Computed values

Q: What does a photovoltaic cell's simulation (drift-diffusion from r²SCAN and HSE06, with an input set by hand) give for InGa3N4 (indium gallium nitride) (space group Cm) (light: 520, lifetime: 1, gap: HSE06, bands: semilocal, shift: -0.2) (remark: with an input set by hand)?
A: The PCE under a 520 nm laser is 59.8 %, the Voc under 520 nm laser irradiation is 1.65 V, the zero-bias spectral responsivity (SR) at a laser wavelength of 520 nm is 411 mA/W and the fill factor (FF) under a 520 nm laser is 88 %.

Q: What does a photovoltaic cell's simulation (drift-diffusion, with HSE06's gap and AMSET on r²SCAN's bands) give for chalcopyrite ZnGeP2 (space group I-42d) (light: 520, lifetime: 1, gap: HSE06, bands: semilocal)?
A: The PCE under a 520 nm laser is 30.0 %, the Voc under 520 nm laser irradiation is 1.27 V, the zero-bias spectral responsivity (SR) at a laser wavelength of 520 nm is 331 mA/W and the fill factor (FF) under a 520 nm laser is 71 %.

Task: estimate the a photovoltaic cell's simulation (drift-diffusion from r²SCAN and HSE06, with an input set by hand) result for defect chalcopyrite ZnGa2Se4 (light: 520, lifetime: 1, gap: HSE06, bands: semilocal, shift: -0.19) (remark: with an input set by hand).
Answer: PCE under a 520 nm laser 59.1 %, Voc under 520 nm laser irradiation 1.71 V, zero-bias spectral responsivity (SR) at a laser wavelength of 520 nm 414 mA/W and fill factor (FF) under a 520 nm laser 84 %

Q: What does a photovoltaic cell's simulation (drift-diffusion, with HSE06's gap and AMSET on r²SCAN's bands) give for MgZn4Te4Se (space group R3m) (light: 520, lifetime: 1, gap: HSE06, bands: semilocal)?
A: The PCE under a 520 nm laser is 58.3 %, the Voc under 520 nm laser irradiation is 1.74 V, the zero-bias spectral responsivity (SR) at a laser wavelength of 520 nm is 387 mA/W and the fill factor (FF) under a 520 nm laser is 86 %.

Task: estimate the a photovoltaic cell's simulation (drift-diffusion, with HSE06's gap and AMSET on r²SCAN's bands) result for CuAlTeSe (space group Cc) (light: 520, lifetime: 1, gap: HSE06, bands: semilocal).
Answer: PCE under a 520 nm laser 58.5 %, Voc under 520 nm laser irradiation 1.67 V, zero-bias spectral responsivity (SR) at a laser wavelength of 520 nm 402 mA/W and fill factor (FF) under a 520 nm laser 87 %

Q: What does a photovoltaic cell's simulation (drift-diffusion, with HSE06's gap and AMSET on r²SCAN's bands) give for rocksalt ScN (space group Fm-3m)?
A: The PCE under a 520 nm laser is 16.2 %, the fill factor (FF) under a 520 nm laser is 74 %, the zero-bias spectral responsivity (SR) at a laser wavelength of 520 nm is 410 mA/W and the Voc under 520 nm laser irradiation is 0.54 V.